Computed values

## chalcopyrite cadmium tin arsenide, (110) face, thickness t = 6.5 Å
r2SCAN results
average nearest-neighbor distance ⟨d_NN⟩: 2.598 Å
slab thickness between the outermost nuclei: 5.052 Å
closest atom–atom distance: 2.524 Å

## ordered NiGe₀.₅Si₀.₅ [No. 26], (010) face, thickness t = 16.9 Å
PBEsol results
average nearest-neighbor distance ⟨d_NN⟩: 2.285 Å
slab thickness between the outermost nuclei: 15.51 Å
closest atom–atom distance: 2.213 Å

## zirconium carbide (ZrC), thin (001)-oriented layer, t ≈ 9 Å, outermost Zr atoms replaced with Hf
PBEsol results
average nearest-neighbor distance ⟨d_NN⟩: 2.273 Å
thickness t measured between outermost atomic centres: 6.987 Å
nearest-neighbor distance between a substituted site and the rest of the film: 2.219 Å

## TiGeSi [No. 13], (001) face, thickness t = 4.3 Å
PBEsol results
average nearest-neighbor distance ⟨d_NN⟩: 2.510 Å
slab thickness between the outermost nuclei: 2.582 Å
closest atom–atom distance: 2.422 Å

## MgPbS₂ [No. 59], (010) face, thickness t = 11.4 Å
r2SCAN results
average nearest-neighbor distance ⟨d_NN⟩: 2.613 Å
slab thickness between the outermost nuclei: 8.824 Å
closest atom–atom distance: 2.571 Å

## L10 FeNi [P4/mmm], (110) surface, 5.2 Å film
PBEsol results
average nearest-neighbor distance ⟨d_NN⟩: 2.439 Å
slab thickness between the outermost nuclei: 3.458 Å
closest atom–atom distance: 2.427 Å

## ordered Cd₀.₅Zn₀.₅O [No. 26], (010) face, thickness t = 12.0 Å
PBEsol results
average nearest-neighbor distance ⟨d_NN⟩: 2.002 Å
slab thickness between the outermost nuclei: 9.882 Å
closest atom–atom distance: 1.940 Å

## B20 PtGa, (001) face, thickness t = 9.9 Å
PBE results
average nearest-neighbor distance ⟨d_NN⟩: 2.574 Å
slab thickness between the outermost nuclei: 8.206 Å
closest atom–atom distance: 2.523 Å

## Co2ZrSi2 [I4/mmm], (100) surface, 5.6 Å film
PBEsol results
average nearest-neighbor distance ⟨d_NN⟩: 2.322 Å
slab thickness between the outermost nuclei: 3.982 Å
closest atom–atom distance: 2.171 Å

## MoSTe [No. 160], atomically thin sheet, 1L
r2SCAN+D3(BJ) results
average nearest-neighbor distance ⟨d_NN⟩: 2.520 Å
thickness t measured between outermost atomic centres: 3.357 Å
lattice parameter along the a axis: 3.351 Å

## NaTiWO₄ [No. 156], atomically thin sheet, 1L
PBE+D3(BJ) results
average nearest-neighbor distance ⟨d_NN⟩: 2.071 Å
thickness t measured between outermost atomic centres: 8.081 Å
lattice parameter along the a axis: 2.887 Å

## nickel monoboride (NiB) [No. 63], (001) face, thickness t = 8.9 Å
PBE results
average nearest-neighbor distance ⟨d_NN⟩: 1.938 Å
slab thickness between the outermost nuclei: 7.341 Å
closest atom–atom distance: 1.784 Å

## orthorhombic calcium chloride [No. 58], (010) face, thickness t = 6.5 Å
r2SCAN results
average nearest-neighbor distance ⟨d_NN⟩: 2.671 Å
slab thickness between the outermost nuclei: 5.520 Å
closest atom–atom distance: 2.658 Å

## ZrTiSi4 [C2/m], (001) surface, 21.7 Å film
r2SCAN results
average nearest-neighbor distance ⟨d_NN⟩: 2.504 Å
slab thickness between the outermost nuclei: 19.95 Å
closest atom–atom distance: 2.330 Å

## gamma-copper(I) bromide [No. 216], (110) face, thickness t = 10.1 Å
r2SCAN results
average nearest-neighbor distance ⟨d_NN⟩: 2.400 Å
slab thickness between the outermost nuclei: 8.379 Å
closest atom–atom distance: 2.365 Å

## Zr₃N₂ [No. 167], (0001) face, thickness t = 5.2 Å
PBE results
average nearest-neighbor distance ⟨d_NN⟩: 2.110 Å
slab thickness between the outermost nuclei: 4.314 Å
closest atom–atom distance: 2.068 Å

## ordered Ta₀.₅Nb₀.₅P [No. 7], (010) face, thickness t = 9.4 Å
PBEsol results
average nearest-neighbor distance ⟨d_NN⟩: 2.460 Å
slab thickness between the outermost nuclei: 8.402 Å
closest atom–atom distance: 2.362 Å

## CuInAl [Fmmm], (110) surface, 6.6 Å film
PBEsol results
average nearest-neighbor distance ⟨d_NN⟩: 2.570 Å
slab thickness between the outermost nuclei: 6.000 Å
closest atom–atom distance: 2.502 Å

## actinium nitride (AcN) [No. 186], (101̄0) face, thickness t = 3.7 Å
r2SCAN results
average nearest-neighbor distance ⟨d_NN⟩: 2.407 Å
slab thickness between the outermost nuclei: 1.534 Å
closest atom–atom distance: 2.407 Å

## TaGa2Al, (100) film, about 8 Å thick, with In for the outermost Al
PBEsol results
average nearest-neighbor distance ⟨d_NN⟩: 2.711 Å
thickness t measured between outermost atomic centres: 6.364 Å
nearest-neighbor distance between a substituted site and the rest of the film: 2.867 Å

## ZrTiO4 [C2/m], (100) surface, 18.2 Å film
PBEsol results
average nearest-neighbor distance ⟨d_NN⟩: 1.904 Å
slab thickness between the outermost nuclei: 16.50 Å
closest atom–atom distance: 1.727 Å

## arsenic triselenide (As₂Se₃) [No. 12], atomically thin sheet, 2-layer
r2SCAN+D3(BJ) results
average nearest-neighbor distance ⟨d_NN⟩: 2.477 Å
thickness t measured between outermost atomic centres: 12.75 Å
average interlayer spacing: 6.824 Å

## thorium digermanide (ThGe₂) [No. 141], (110) face, thickness t = 7.1 Å
r2SCAN results
average nearest-neighbor distance ⟨d_NN⟩: 2.730 Å
slab thickness between the outermost nuclei: 6.050 Å
closest atom–atom distance: 2.512 Å

## MgCdZn₃Se₅ [No. 160], (112̄0) face, thickness t = 6.1 Å
PBEsol results
average nearest-neighbor distance ⟨d_NN⟩: 2.430 Å
slab thickness between the outermost nuclei: 4.710 Å
closest atom–atom distance: 2.365 Å

## PtPdSi [No. 119], (100) face, thickness t = 6.1 Å
PBE results
average nearest-neighbor distance ⟨d_NN⟩: 2.427 Å
slab thickness between the outermost nuclei: 4.010 Å
closest atom–atom distance: 2.414 Å

## D023 zirconium trialuminide [No. 139], (100) face, thickness t = 8.0 Å
PBEsol results
average nearest-neighbor distance ⟨d_NN⟩: 2.813 Å
slab thickness between the outermost nuclei: 6.289 Å
closest atom–atom distance: 2.774 Å

## Bi₃SbSe₃Te₃ [No. 6], atomically thin sheet, 1L
PBE+D3(BJ) results
average nearest-neighbor distance ⟨d_NN⟩: 2.928 Å
thickness t measured between outermost atomic centres: 7.508 Å
lattice parameter along the a axis: 4.207 Å
cell length b: 7.296 Å

## rock-salt LiCl [Fm-3m], (001) surface, 15.4 Å film
PBE results
remark: doubtful
average nearest-neighbor distance ⟨d_NN⟩: 2.528 Å

## YCuCoP₂ [No. 119], (100) face, thickness t = 7.7 Å
PBE results
average nearest-neighbor distance ⟨d_NN⟩: 2.359 Å
slab thickness between the outermost nuclei: 6.102 Å
closest atom–atom distance: 2.179 Å

## TiPdSi₂ [No. 31], (100) face, thickness t = 3.9 Å
PBE results
average nearest-neighbor distance ⟨d_NN⟩: 2.487 Å
slab thickness between the outermost nuclei: 2.373 Å
closest atom–atom distance: 2.471 Å

## CoNiB [No. 46], (010) face, thickness t = 7.4 Å
PBEsol results
average nearest-neighbor distance ⟨d_NN⟩: 1.994 Å
slab thickness between the outermost nuclei: 6.395 Å
closest atom–atom distance: 1.917 Å

## orthorhombic BaCl2 [Pnma], (010) surface, 9.3 Å film
PBEsol results
average nearest-neighbor distance ⟨d_NN⟩: 3.013 Å
slab thickness between the outermost nuclei: 7.917 Å
closest atom–atom distance: 2.956 Å